Calculated properties

Crystal, Symmetry, System, Theory, Remark, Result
SrInAlTe4, -, "(100) film, about 12 Å thick (on the ordered crystal's own axes), with S for the outermost Te", GGA-PBEsol, -, calculated energy gap 1.3 eV
B2 IrAl, Pm-3m, "Mo substituting for Ir, 12.5% Mo", r²SCAN, -, unit cell dimension a 3.006 Å; average bond length at the dopant site (8 nearest neighbors) 2.592 Å; ΔV/V (per-atom volumes) 1.311 %
Rh6SbSn, Fm-3m, "neutral rhodium-site vacancy, supercell size: 32 atoms", r²SCAN, -, average outward breathing displacement of the defect's nearest neighbours -0.011 Å; displacement d_max of the most displaced host atom 0.065 Å
GeSi3Ti4, P2/m, "arsenic substitutional on silicon (site 1 of 3), 8.33% As-doped", r²SCAN, "doubtful: the cells may differ in a second way, such as a distortion that only some of them made, so their differences needn't come from the stated change", unit cell dimension a 4.590 Å; length of lattice vector b 3.694 Å; unit-cell parameter c 7.251 Å; average bond length at the dopant site (12 nearest neighbors) 2.925 Å; ΔV/V (per-atom volumes) 2.661 %